DFT results

Calculations on La2Rh4AgSb3 (lanthanum rhodium silver antimonide) (P-4m2, #115) with r2SCAN yield an elastic constant (C11) of 170 GPa, an elastic constant (C12) of 79.4 GPa, an elastic constant (C13) of 117 GPa, an elastic constant (C33) of 165 GPa, an elastic constant (C44) of 42.0 GPa and an elastic constant (C66) of 27.4 GPa.
With r2SCAN, we obtain for Y3Ag2Ga (P-3m1) a field gradient Vzz (Ga) of -0.71 ×10²¹ V/m², a field gradient's asymmetry (Ga) of 0.00, a quadrupole coupling size (Ga) of 2.92 MHz and a highest NQR line (Ga) of 1.46 MHz.